At the r²SCAN level, Sr2GeO4 in P21/m shows a stiffness coefficient c44 of 20.5 GPa, a stiffness coefficient c55 of 42.8 GPa, a stiffness coefficient c66 of 11.9 GPa, a stiffness coefficient c15 of -29.2 GPa, a stiffness coefficient c25 of -0.8 GPa and a stiffness coefficient c35 of -10.6 GPa.
According to r2SCAN+rVV10, MgAgCsS2 in Cmme has a stiffness coefficient c44 of 13.0 GPa, a stiffness coefficient c55 of 11.0 GPa and a stiffness coefficient c66 of 10.2 GPa.
At the r²SCAN level, ZnRh3La3 in Cmcm shows a stiffness coefficient c44 of 32.8 GPa, a stiffness coefficient c55 of 3.7 GPa and a stiffness coefficient c66 of 12.8 GPa.
According to r²SCAN, K2Zn2Si8O19 in C2 has a stiffness coefficient c46 of 4.9 GPa.
At the r2SCAN+rVV10 level, IrPdSe6 in P-1 shows a stiffness coefficient c44 of 12.4 GPa, a stiffness coefficient c55 of 29.0 GPa, a stiffness coefficient c66 of 47.8 GPa, a stiffness coefficient c14 of 0.8 GPa, a stiffness coefficient c15 of -12.4 GPa and a stiffness coefficient c16 of -4.6 GPa.
According to r²SCAN, BiPdRh in P4/nmm (remark: elastically unstable) has a stiffness coefficient c11 of 165 GPa, a stiffness coefficient c12 of 96.0 GPa, a stiffness coefficient c13 of 102 GPa, a stiffness coefficient c33 of 212 GPa, a stiffness coefficient c44 of -19.1 GPa and a stiffness coefficient c66 of 57.1 GPa.
According to r²SCAN, Sc8Ru2Zn in Imm2 has a stiffness coefficient c11 of 110 GPa, a stiffness coefficient c12 of 61.2 GPa, a stiffness coefficient c13 of 62.0 GPa, a stiffness coefficient c22 of 125 GPa, a stiffness coefficient c23 of 65.2 GPa and a stiffness coefficient c33 of 130 GPa.
According to r²SCAN, Pt2SbS4 in I41/a has a stiffness coefficient c11 of 134 GPa, a stiffness coefficient c12 of 62.7 GPa, a stiffness coefficient c13 of 55.1 GPa, a stiffness coefficient c33 of 219 GPa, a stiffness coefficient c44 of 39.1 GPa and a stiffness coefficient c66 of 35.2 GPa.
According to r²SCAN, PbAu2Yb2 in P4/mbm has a stiffness coefficient c11 of 98.1 GPa, a stiffness coefficient c12 of 56.5 GPa, a stiffness coefficient c13 of 51.9 GPa, a stiffness coefficient c33 of 83.1 GPa, a stiffness coefficient c44 of 34.1 GPa and a stiffness coefficient c66 of 27.9 GPa.
At the r²SCAN level, CoSc2Si2 in C2/m shows a stiffness coefficient c44 of 89.1 GPa, a stiffness coefficient c55 of 78.9 GPa, a stiffness coefficient c66 of 96.5 GPa, a stiffness coefficient c15 of 1.2 GPa, a stiffness coefficient c25 of -0.6 GPa and a stiffness coefficient c35 of 5.2 GPa.
At the r2SCAN+rVV10 level, Ta2SiTe4 in P2_1/c shows a stiffness coefficient c44 of 12.8 GPa, a stiffness coefficient c55 of 9.3 GPa, a stiffness coefficient c66 of 72.3 GPa, a stiffness coefficient c15 of -2.7 GPa, a stiffness coefficient c25 of 3.2 GPa and a stiffness coefficient c35 of -0.2 GPa.
At the r2SCAN+U+rVV10 level, C4H20Cl4CoN2O4 in P-1 shows a stiffness coefficient c45 of 0.9 GPa, a stiffness coefficient c46 of 1.2 GPa and a stiffness coefficient c56 of -0.5 GPa.